DFT results

Task: estimate the PBEsol+DMFT at 600 K, paramagnetic result for orthorhombic lanthanum cobalt oxide La₃CoO₆ (Cmc2₁, orthorhombic) (double counting: following, kelvin: 600).
Answer: paramagnet's largest lasting local moment along one axis by DMFT 3.7 μB and largest instantaneous local moment along one axis by DMFT 3.70 μB

Q: What does GGA-PBE give for cubic iron cobalt germanide Fe₃Co₄Ge (Im3̄m, cubic)?
A: The largest atomic moment is 2.81 μB, the magnetisation is 1.80 T, the size of the spin polarisation at Fermi level is 39 % and the lead of parallel spins over the best other order is 121 meV per magnetic atom.

Task: estimate the r2SCAN+U result for monoclinic ordered K₀.₅Na₀.₅NiO₂ (C2/m, monoclinic).
Answer: calculated band gap 0.85 eV

Task: estimate the r2SCAN meta-GGA result for Na2(N3)(OCN) (R3m).
Answer: calculated band gap 4.28 eV

As measured, Bi2O3 (P21/c) has a formation enthalpy of -138 kcal/mol (298 K).
Q: What does r2SCAN meta-GGA give for cubic bismuth oxide Bi₂O₃ (I4̄3d, cubic) (spin-unpolarized)?
A: The energy of formation is -1.12 eV per atom.

Q: What does HSE06 hybrid DFT give for triclinic H1 Mg1 Na3 O8 P2 (P1̄, triclinic)?
A: The calculated band gap is 6.86 eV.

Task: estimate the GGA-PBE result for hexagonal Ba-Ca-In-Bi compound Ba₃Ca₃InBi₂ (P6̄2m, hexagonal).
Answer: volume 39.3 Å³ per atom

Q: What does r2SCAN meta-GGA give for cubic lithium nickel boride LiNi₃B (Pm3̄m, cubic)?
A: The shear modulus is 69 GPa and the Young's modulus is 180 GPa.